Task: estimate the LDA result for an indium substitutional on lead in matlockite (PbFCl) (doped with 25% indium and biaxially strained by -1.5% in the (001) plane) (remark: doubtful: it relaxed to a cell whose proportions differ from the given one's by over 8%).
Answer: total spin magnetic moment of the cell 0.000 μ_B and largest single-site spin moment (m_max) 0.000 μ_B

Task: estimate the GGA-PBEsol result for a bismuth substitutional on silicon in 3C-SiC (1 of 27 replaced) (remark: doubtful).
Answer: total spin magnetic moment of the cell 0.001 μ_B and largest single-site spin moment (m_max) 0.000 μ_B

Q: What does PBEsol+D3(BJ) give for a selenium substitutional on chlorine in rhombohedral LiInAsCl (space group R3m, rhombohedral) (1 of 7 replaced) (remark: doubtful)?
A: The total spin magnetic moment of the cell is 0.003 μ_B and the largest single-site spin moment (m_max) is 0.000 μ_B.

Q: What does GGA-PBEsol give for a carbon substitutional on nitrogen in rhombohedral ScGaN2 (space group R-3m, rhombohedral) (1 of 14 replaced) (remark: doubtful)?
A: The total spin magnetic moment of the cell is 0.379 μ_B and the largest single-site spin moment (m_max) is 0.048 μ_B.

Task: estimate the optB88-vdW result for a niobium substitutional on tungsten in tetragonal WMoO6 (space group P4cc, tetragonal) (1 of 4 replaced) (remark: doubtful: the moment doesn't fit the electron count, so bands are partly filled on this k-mesh).
Answer: total spin magnetic moment of the cell 0.513 μ_B and largest single-site spin moment (m_max) 0.071 μ_B

Task: estimate the GGA-PBEsol result for Bi substituting for Si in HgZnSiSe4 (space group I-4) (1 in 5).
Answer: total spin magnetic moment of the cell 0.989 μ_B and largest single-site spin moment (m_max) 0.089 μ_B

Q: What does LDA give for a neutral silicon vacancy defect (4-fold site) in rhombohedral Ge2SiN4 (space group R3m, rhombohedral) (supercell of 28 atoms)?
A: The total spin magnetic moment of the cell is 0.064 μ_B and the largest single-site spin moment (m_max) is 0.102 μ_B.

Q: What does revPBE give for a silicon substitutional on boron in KBBF (KBe2BO3F2) (space group R32, rhombohedral) (1 of 4 replaced)?
A: The total spin magnetic moment of the cell is 1 μ_B and the largest single-site spin moment (m_max) is 0.579 μ_B.

Q: What does LDA+U give for a silicon substitutional on boron in c-BN (1 of 27 replaced) (remark: doubtful)?
A: The total spin magnetic moment of the cell is 0.098 μ_B and the largest single-site spin moment (m_max) is 0.002 μ_B.

Q: What does GGA-PBEsol give for Ge substituting for Al (site 1 of 2) in AlF3 (space group Cmcm) (1 in 6)?
A: The total spin magnetic moment of the cell is 1 μ_B and the largest single-site spin moment (m_max) is 0.329 μ_B.

Q: What does PBE+D3 give for In substituting for Si in CdZnSiO4 (space group I212121) (1 in 4) (remark: doubtful)?
A: The total spin magnetic moment of the cell is 1 μ_B.

Task: estimate the vdW-DF-cx result for an arsenic substitutional on sulfur in rock-salt MgS (12.5% As-doped) (remark: doubtful).
Answer: total spin magnetic moment of the cell 0.406 μ_B and largest single-site spin moment (m_max) 0.121 μ_B

Task: estimate the PBEsol+D3 result for a neutral nitrogen vacancy defect (site 6 of 8) in monoclinic Ge5SiN8 (space group Pm, monoclinic) (supercell of 28 atoms) (remark: doubtful).
Answer: total spin magnetic moment of the cell 0.078 μ_B and largest single-site spin moment (m_max) 0.008 μ_B

Q: What does GGA-PBEsol give for a neutral aluminum-on-niobium antisite in tetragonal AlNbO4 (space group I-4m2, tetragonal) (supercell of 30 atoms)?
A: The total spin magnetic moment of the cell is 2 μ_B and the largest single-site spin moment (m_max) is 0.301 μ_B.

Task: estimate the LDA result for a neutral arsenic vacancy defect (next to 3 Al and 1 In) in trigonal In2AlAs3 (space group P3m1, trigonal) (supercell of 24 atoms) (remark: doubtful: the moment doesn't fit the electron count, so bands are partly filled on this k-mesh).
Answer: total spin magnetic moment of the cell 0.686 μ_B and largest single-site spin moment (m_max) 0.124 μ_B

Q: What does r²SCAN give for Ge substituting for As in a sheet of BAs (1 in 16) (remark: doubtful)?
A: The total spin magnetic moment of the cell is 0.500 μ_B and the largest single-site spin moment (m_max) is 0.030 μ_B.

Task: estimate the LDA result for an arsenic substitutional on sulfur in trigonal In4Se3S (space group P3m1, trigonal) (1 of 4 replaced) (remark: doubtful: the moment doesn't fit the electron count, so bands are partly filled on this k-mesh).
Answer: total spin magnetic moment of the cell 0.549 μ_B and largest single-site spin moment (m_max) 0.107 μ_B

Q: What does GGA-PBE give for a neutral cadmium vacancy defect (site 2 of 5) in monoclinic Cd5STe4 (space group Cm, monoclinic) (supercell of 30 atoms) (remark: doubtful)?
A: The total spin magnetic moment of the cell is 0.388 μ_B and the largest single-site spin moment (m_max) is 0.028 μ_B.

Task: estimate the mBJ result for a neutral Li vacancy in ferroelectric LiNbO3 (space group R3c) (40-atom cell).
Answer: total spin magnetic moment of the cell 1 μ_B and largest single-site spin moment (m_max) 0.222 μ_B

Task: estimate the GGA-PBEsol result for a neutral Se-on-Pb antisite (site 3 of 3) in Pb5Sn3Se8 (space group P2/m) (32-atom cell) (remark: doubtful).
Answer: total spin magnetic moment of the cell 0.246 μ_B and largest single-site spin moment (m_max) 0.068 μ_B

Task: estimate the PW91 result for a neutral gallium-on-phosphorus antisite in rhombohedral GaP (space group R-3m, rhombohedral) (biaxial ε∥ = +0.75% on (0001), 28 atoms/cell).
Answer: total spin magnetic moment of the cell 0.002 μ_B and largest single-site spin moment (m_max) 0.000 μ_B

Q: What does GGA-PBEsol give for a neutral nickel-on-manganese antisite (site 2 of 2) in monoclinic Mn3NiF8 (space group P2/m, monoclinic) (supercell of 24 atoms) (remark: doubtful)?
A: The total spin magnetic moment of the cell is 9 μ_B.

Q: What does rev-vdW-DF2 give for a neutral molybdenum vacancy defect (site 1 of 3) in trigonal WMo3Se2Te6 (space group P3m1, trigonal) (supercell of 36 atoms) (remark: doubtful)?
A: The total spin magnetic moment of the cell is 0.110 μ_B and the largest single-site spin moment (m_max) is 0.010 μ_B.

Task: estimate the r²SCAN result for Ga substituting for Si in YScSi2O7 (space group C2) (1 in 6).
Answer: total spin magnetic moment of the cell 1 μ_B and largest single-site spin moment (m_max) 0.607 μ_B